Crystal & Space group & System & Method & Remark & Result \\
\hline
orthorhombic ordered Hf₀.₅ZrTi₀.₅N & Amm2 & - & AM05 & - & density of states within about 0.2 eV of the Fermi level 0.504 states/eV per atom \\
tetragonal Zr₂AgAl & P4/mmm & under uniaxial strain of +1.5% in the [110] direction & DFT (PBEsol) & doubtful: the average over energy may be far from the value at the Fermi level itself, and can even change the other way & density of states within about 0.2 eV of the Fermi level 0.790 states/eV per atom \\
hexagonal LaNi₂Al₃ & P6/mmm & - & HSE06 hybrid DFT & - & density of states within about 0.2 eV of the Fermi level 0.459 states/eV per atom; shear modulus (Hill average) 62.90 GPa; Young's modulus (Hill average) 158.2 GPa; elastic constant C11 184.1 GPa; elastic constant C12 54.79 GPa; elastic constant C13 78.13 GPa \\
tetragonal Zr₂GaSb₃ & P4̄m2 & - & TPSS & - & density of states within about 0.2 eV of the Fermi level 0.369 states/eV per atom \\
trigonal Ga₃AlN₃As & P3m1 & - & DFT-LDA & - & density of states within about 0.2 eV of the Fermi level 0.136 states/eV per atom \\
tetragonal Zr₂FeIn & P4/mmm & - & HSE06 hybrid DFT & doubtful: it relaxed to a cell whose proportions differ from the given one's by over 8% & density of states within about 0.2 eV of the Fermi level 0.399 states/eV per atom; spin polarisation near the Fermi level 19.89 %; largest spin moment on one atom 2.616 μB \\
tetragonal W₂Pt₃ & I4/mmm & - & OFR2 & - & density of states within about 0.2 eV of the Fermi level 0.759 states/eV per atom \\
rhombohedral Sc₂SnSe & R3̄m & - & optB88-vdW & doubtful: it relaxed to a cell whose proportions differ from the given one's by over 8% & density of states within about 0.2 eV of the Fermi level 0.482 states/eV per atom; mean Fermi velocity 3.459 10⁵ m/s \\
Co2Si2Ge & P-3m1 & - & HSE12 & - & density of states within about 0.2 eV of the Fermi level 0.219 states/eV per atom \\
tetragonal YAu₂Si₂ & I4/mmm & same cell size and shape as YCu₂Si₂ & DFT-LDA & - & density of states within about 0.2 eV of the Fermi level 0.189 states/eV per atom \\
orthorhombic HfZr₂VN₄ & Pmmm & same cell size and shape as HfZr₂TiN₄ & r2SCAN meta-GGA & - & density of states within about 0.2 eV of the Fermi level 0.260 states/eV per atom; spin polarisation near the Fermi level -5.32 %; largest spin moment on one atom 2.071 μB \\
monoclinic Ni₂AgAu & P2/m & - & DFT (PBEsol) & - & density of states within about 0.2 eV of the Fermi level 1.146 states/eV per atom; mean Fermi velocity 2.665 10⁵ m/s; spin polarisation near the Fermi level -61.22 %; shear modulus (Hill average) 60.57 GPa; Young's modulus (Hill average) 163.1 GPa; largest spin moment on one atom 0.410 μB \\